DFT results

Compound  Space group  System  Functional  Lowest optical phonon at the zone centre (negative if imaginary) [cm⁻¹]
Ta4V2FeCo  P4/mmm  -  SevenNet-0 (machine-learned potential)  25.18
MgAg2SnS4  I222  -  PET-OMAD-S (machine-learned potential)  18.41
V9Nb4  R-3m  -  PBEsol  77.18
PdAgF4  C2/m  -  HSE06  38.32
Mg2CdZn2O5  I-4m2  -  PBEsol  64.45
Nb2TiGeC4  P3m1  -  PBEsol  83.68
GaSc4N5  R-3m  -  PET-OMat-S (machine-learned potential)  84.48
IrCo6Pt5  Cmmm  -  PBEsol  87.09
RbAuF6  R-3  -  SevenNet-0 (machine-learned potential)  62.05
MgIn2Se2Te2  C2  -  PBEsol  50.57
Lu5BiSe4  Immm  -  PET-OMat-S (machine-learned potential)  24.26
C10H8I2N2Pt  C2/c  at 4 GPa  r2SCAN+D3(BJ)  21.63